Simulation summary

Crystal, Symmetry, Case, Theory, Result, experimental value
C₂Cl₄N₃As, No. 63, -, rVV10, mean electron mass 1.49 m_e, -
B2 RhFe, Pm-3m, -, DFT (LDA), elastic constant C12 178.8 GPa; elastic constant C44 114.2 GPa; largest spin moment on one atom 2.945 μB; Poisson's ratio (Hill average) 0.338; longitudinal speed of sound in a polycrystal 5.393 km/s; transverse speed of sound in a polycrystal 2.668 km/s, "ordered moment 3.3 μB (CsCl type, for Fe, antiferromagnetic phase, neutron diffraction)"
MnFe2Pt2Pd5, P4mm, -2.4% biaxial strain in the (001) plane, DFT-r2SCAN, calculated band gap 0.00 eV, -
LiICl₂, No. 194, at 1 GPa, DFT (LDA), volume 24.0 Å³/atom, -
VAg₃, No. 221, -, SevenNet-0 (machine-learned potential), shear modulus (Hill average) 30.11 GPa; Young's modulus (Hill average) 82.63 GPa; elastic constant C11 132.3 GPa; elastic constant C12 95.10 GPa; elastic constant C44 41.61 GPa; Poisson's ratio (Hill average) 0.372, -
PdTeBr, No. 12, -, r²SCAN+rVV10, energy of formation -0.50 eV/atom, -
Hf₂N₂O, No. 139, -, evGW@r²SCAN, calculated band gap 3.47 eV, -
Fe₅Si, No. 12, non-spin-polarized, OFR2, calculated band gap 0.00 eV, -
Zr₃Rh₂Pt, No. 123, -, DFT-HSE06, energy of formation -0.94 eV/atom, -
Sc₂MoO₆, No. 121, -, DFT-r2SCAN, mean electron mass 2.55 m_e, -
LaSiNbO₆, No. 163, -, DFT-HSE06, elastic constant C13 102.0 GPa; elastic constant C33 209.8 GPa; elastic constant C44 60.21 GPa; Poisson's ratio (Hill average) 0.324; longitudinal speed of sound in a polycrystal 7.001 km/s; transverse speed of sound in a polycrystal 3.575 km/s, -
Cu2AlGaSSe3, P1, -, DFT-r2SCAN, volume 20.9 Å³/atom, -